DFT results

Cs2Mg2SnTe4 (C2/m, monoclinic) / HSE06 / volume 38.6 Å3/atom
Ti6AgSb2 (P-62m) / LAK / electronic DOS in a window of about ±0.2 eV centered on the Fermi energy 0.795 states/eV per atom